{"compound": "triclinic LaGaAl2O6 (lanthanum gallium aluminum oxide)", "space_group": "P-1", "method": "r2SCAN", "remark": "doubtful: the cell and its end members may not have kept one structure", "energy of mixing from LaAlO3 and GaAlO3 in the P21/m structure [meV/atom]": 13.55}
{"compound": "monoclinic La3GaAl4O12 (lanthanum gallium aluminum oxide)", "space_group": "Cm", "method": "rMS-RPBEl", "remark": "doubtful: it includes the strain energy of another functional's geometry", "energy of mixing from LaAlO3 and GaAlO3 in the P21/m structure [meV/atom]": 35.92}